{"compound": "ZrW2Mo", "space_group": "P2/m", "system": "at 10 GPa", "method": "DFT (LDA)", "DOS within ~0.2 eV of EF [states/eV per atom]": 0.710, "average Fermi velocity [10⁵ m/s]": 5.412}
{"compound": "LaFe2Ge2", "space_group": "I4/mmm", "method": "LDA (VWN)", "DOS within ~0.2 eV of EF [states/eV per atom]": 0.780}
{"compound": "V2PbGe", "space_group": "Pmmm", "method": "DFT-PBEsol", "DOS within ~0.2 eV of EF [states/eV per atom]": 0.903, "average Fermi velocity [10⁵ m/s]": 3.356}
{"compound": "Li2AuGa", "space_group": "F-43m", "system": "at 15 GPa", "method": "MS2", "DOS within ~0.2 eV of EF [states/eV per atom]": 0.258, "average Fermi velocity [10⁵ m/s]": 11.32}
{"compound": "hcp metallic lithium", "space_group": "P63/mmc", "method": "WC", "DOS within ~0.2 eV of EF [states/eV per atom]": 0.488}
{"compound": "Sn2SiC3", "space_group": "Cm", "method": "DFT-PBEsol", "DOS within ~0.2 eV of EF [states/eV per atom]": 0.238}
{"compound": "KLaIrO4", "space_group": "I4mm", "method": "DFT-PBEsol", "DOS within ~0.2 eV of EF [states/eV per atom]": 0.522}
{"compound": "MgCu3O4", "space_group": "P3m1", "method": "DFT (LDA)", "DOS within ~0.2 eV of EF [states/eV per atom]": 0.895}